{"formula": "the gas-phase dissociative electron attachment e⁻ + SiFBrI2 → SiBrI2 + F⁻", "xc": "PBE0-D3(BJ)//ωB97X-D3(BJ)", "remark": "not checked against measurements", "thermodynamic threshold energy at 0 K [eV]": 2.73}
{"formula": "amorphous InGaZnO4 (a-InGaZnO4)", "case": "O atom (bonded to 3 In and 1 Zn at 2.08 to 2.21 Å), non-defective cell, melt-quench realization 5", "xc": "r2SCAN with semicore states", "remark": "such values missed their lab check; a learned potential made the glass", "¹⁷O quadrupole coupling constant (C_Q) [MHz]": 3.22}
{"formula": "gas-phase reaction C6H5NH2 + cyclo[NHSiH2NHSiH2] → C6H5NHSiH2NHSiH2NH2", "case": "second reactant: a molecular model of a silazane ring of two Si; surface modeled: silicon nitride", "xc": "PW6B95-D3(BJ)//ωB97X-D3(BJ)", "remark": "not checked against measurements; a structure keeps a stray imaginary mode", "enthalpy of reaction at 298 K [kJ/mol]": -94.7}
{"formula": "cubic La3Te4", "sg": "I-43d, #220", "case": "relaxed using the r2SCAN functional", "xc": "LAK + Boltzmann transport with a constant relaxation time", "remark": "the same calculation in r2SCAN missed its lab check on Hall coefficients for a constant mean free path; without dispersion, so weakly bound layers or chains may lie too far apart", "ordinary Hall effect (OHE) coefficient at 295 K (weak field, negative for electrons) [×10⁻¹⁰ m³/C]": -15.9}
{"formula": "methylated amorphous SiO2 (a model of SiOCH), with 2.8 Si-CH3 and 1.4 OH per nm²", "case": "reaction O-H* + TaCl5 → O-TaCl4* + HCl, 1.45 nm² cell, gas at 10 Pa", "xc": "transition-state theory on rev-vdW-DF2//r2SCAN+rVV10", "remark": "this method missed its lab check on sticking probabilities; one patch of a glass that a learned potential made; the slab may have a lower form", "Ea(from adsorbed state, 250 °C) in the Arrhenius rate law [eV]": 0.43, "log10 of the forward rate constant from the adsorbed state (s⁻¹) at 250 °C": 8.6, "log10(k_rev/s⁻¹) at 250 °C": 9.9, "log10 of the reactive sticking probability at 250 °C": -2.3}
{"formula": "bare TiN(100)", "case": "reaction [C2H5O]* + MoCl5 → Cl* + [C2H5O]MoCl4 at a full inhibitor layer of ethanol (bound by EtOH → C2H5O* + ½ H2; 6.7 per nm²), 1.78 nm² cell, gas at 10 Pa", "xc": "transition-state theory on r2SCAN+rVV10", "remark": "not checked against measurements; each molecule is taken to wait as the bound ion; from a constrained structure, not a true saddle; the adsorbed precursor is ionized, so this holds only at about one per cell; with estimated vibrations", "Ea(from adsorbed state, 400 °C) in the Arrhenius rate law [eV]": 1.65, "log10 of the pre-exponential factor for the reaction from the adsorbed state in s⁻¹ at 400 °C": 10.8, "log10 of the forward rate constant from the adsorbed state (s⁻¹) at 400 °C": -1.6}
{"formula": "aqueous reaction H3PO4 + Zn(OH)(OZn(OH)(H2O)2)(H2O)2 → Zn(OH)(OP(O)(OH)2)(H2O)2 + Zn(OH)2(H2O)2", "case": "undissociated solutes at 1 mol L⁻¹ in pure water, no explicit solvent molecules", "xc": "r2SCAN-D4/SMD//B3LYP-D4", "remark": "checked against only a few measurements", "ΔG_rxn at 25 °C [kJ/mol]": -10.3}
{"formula": "Si2Cl6 adsorbed on bare Rh(111)", "case": "coverage 1.01 per nm², reacted: split into 2 × SiCl2 (on Rh) and 2 × Cl (on Rh), 1 Si-Si and 2 Si-Cl bonds opened", "xc": "r2SCAN+rVV10", "remark": "this method missed its lab check; other products may be lower", "ΔE_ads, reactive, from the gas phase (exothermic < 0) [eV]": -5.78}
{"formula": "monoclinic ZrO2", "case": "Si_Zr defect, charge -1, spin 1/2, about C1 symmetry, nucleus: O with 1 Si at 1.67 Å and 2 Zr at 2.12 to 2.20 Å, 1.67 Å from the atom with the most spin", "xc": "hybrid DFT (HSE06)", "¹⁷O principal hyperfine coupling constant (smallest in magnitude) [MHz]": -41.0, "¹⁷O A-tensor eigenvalue of intermediate magnitude [MHz]": -41.9, "largest-magnitude principal value of the ¹⁷O hyperfine tensor [MHz]": -69.6, "core-polarization contribution to the ¹⁷O isotropic hyperfine coupling constant [MHz]": 6.74}
{"formula": "tetragonal polymorph of ZrO2 (P42/nmc) with 6.25% of its cation sites taken by Al and 6.25% by Ta", "case": "εxx = εyy = -2% referred to the polar phase's (001) plane, this phase's own lowest-energy orientation, one SQS realization, Zr28Al2Ta2O64", "xc": "r2SCAN+rVV10", "remark": "the tetragonal cell is distorted, and is tetragonal only on average", "effective coordination number of O": 3.1, "average length of bonds to O [Å]": 2.093}
{"formula": "bare (100) face of MgO", "case": "C atom (in C2H3O2; bonded to 2 O and C) of reacted acetic acid (split into C2H3O2 (on Mg) and H (on O)), at a coverage of 0.71/nm²", "xc": "r2SCAN ΔSCF on r2SCAN+rVV10 geometries", "remark": "not checked against measurements; other products may be lower; less sure, as electrons probably drifted into a level that the hole pulls down", "ΔBE(C 1s) vs. C bonded to 2 O and C in AcOH(g) [eV]": -2.41, "final-state contribution to the C 1s core-level shift relative to C bonded to 2 O and C in gas-phase AcOH [eV]": -1.54}
{"formula": "third transition state in the aqueous cleavage of the Ge-O bond of GeCl3-OGeH3 (a cluster model of GeO2) by F⁻", "case": "3 further explicit waters, etchant at 1 mol/L, associative path; at this point: 3 H transfers", "xc": "B3LYP-D4/C-PCM", "distance between the central Ge and the leaving O [Å]": 1.867, "imaginary frequency (absolute value) [cm^-1]": 672}